Calculated properties

1. Cs13Fe2O5 (P2): r²SCAN heat of formation -0.88 eV per atom
2. 1T-MnSe2: r2SCAN+rVV10 heat of formation -0.69 eV per atom; vs experiment: MnSe2 (Pa-3): formation enthalpy = -0.578 eV/atom
3. UTaN2 (P63/mmc): r²SCAN heat of formation -1.20 eV per atom
4. GdPd6Ag (P4/mmm): r²SCAN heat of formation -0.42 eV per atom
5. BiRuSe (P21/c): r²SCAN heat of formation -0.30 eV per atom
6. CrNbVO6 (Pna21): r2SCAN+U heat of formation -2.65 eV per atom
7. NaTaS3 (Cmcm): r²SCAN heat of formation -1.15 eV per atom
8. HgF2 (P-3m1): r2SCAN+D4 heat of formation -1.54 eV per atom; vs experiment: HgF2 (Fm-3m): formation enthalpy = -405 kJ/mol (298 K)
9. Mn2F5 (Pc): r2SCAN+U+rVV10 heat of formation -2.75 eV per atom
10. GeAsH3Br4 (P21): r2SCAN+D4 heat of formation -0.28 eV per atom
11. La2Co2O5 (Ima2): r²SCAN heat of formation -2.52 eV per atom
12. MnGa2 (I4/mmm): r2SCAN+rVV10 heat of formation -0.15 eV per atom